Simulation summary

| formula | space group | case | theory | lattice constant a [Å] | lattice constant b [Å] | lattice constant c [Å] | mean distance from the doped site to its 6 nearest neighbours [Å] | change in volume per atom [%] |
|---|---|---|---|---|---|---|---|---|
| Cd3SnS4 | Cmmm | As substituting for S (next to 4 Cd and 2 Sn), 6.25% As | GGA-PBEsol | 7.724 | 10.94 | 3.881 | 2.733 | -0.019 |